Computed values

Compound  Space group  System  Functional  Result  observed
In1 N2 Sc1  Imma  -  DFT (PBE)  heat of formation -0.73 eV/atom  -
AlB2-type HfB2  P6/mmm  -  rSCAN  average DOS within approximately ±0.2 eV of the Fermi level 0.097 states/eV per atom  -
LiNbO3-type MgSnO3  -  at 5 GPa  r2SCAN+D3(BJ)-ATM+SOC  cell volume per atom 10.8 Å3/atom  -
brookite TiO2  Pbca  -4.5% biaxial strain in the (001) plane  DFT (LDA)  computed smallest valence-to-conduction band gap at the same k-point 2.126 eV  unstrained TiO2 (brookite, Pbca): band gap 3.2 eV (approximate)
Co2 Ni1 Si3 Ti3  Amm2  -1.5% uniaxial strain along [100]  DFT (PBEsol)  lattice parameter along the a axis 3.613 Å; length of lattice vector b 10.38 Å; c 6.039 Å; density ρ 5.931 g/cm³; average nearest-neighbour interatomic distance 2.391 Å; shortest Ti–neighbor distance in the first coordination shell 2.535 Å  -
InGa3Al2N6  P3m1  +2% biaxial strain in the (11-20) plane  DFT (PBEsol)  lattice parameter along the a axis 3.249 Å; c 16.05 Å; density ρ 5.314 g/cm³; average nearest-neighbour interatomic distance 1.955 Å; shortest In–neighbor distance in the first coordination shell 2.083 Å; longest In–X distance (X = first-shell neighbor) 2.206 Å  -
As1 In2 P1  P-4m2  -0.5% biaxial strain in the (001) plane  GFN1-xTB (tight binding)  cell volume per atom 27.1 Å3/atom  -
Hg4 Mg2 S3 Se3  P3m1  -  PET-MAD-S 1.6 (machine-learned potential)  lowest zone-center optical phonon frequency (negative if imaginary) 18.29 cm-1  -